HSE06 on r2SCAN geometries run on MgZnO₂ (Pmc21) with W replacing 6.25% of the Mg atoms, i.e. 1.3×10²¹ W atoms per cm³, ordered alloy, charge-neutral dopants repeated periodically, cell at the pristine-host r2SCAN lattice, dopant site symmetry m (Cs), spin-orbit omitted (remark: not checked against measurements; another form is close in energy, and other methods may prefer it) finished: centroid of the lowest minority-spin W d-derived conduction-band level above the VBM = 5.91 eV, bottom of the lowest-lying minority-spin tungsten d band in the conduction band above the valence-band edge = 5.81 eV, E_top − E_VBM of the lowest minority-spin W d resonance in the conduction band = 5.97 eV, percent occupancy of the lowest minority-spin W d resonant level in the conduction band = 0.0 %, fraction on W of the lowest W d level in the minority-spin conduction band = 63 %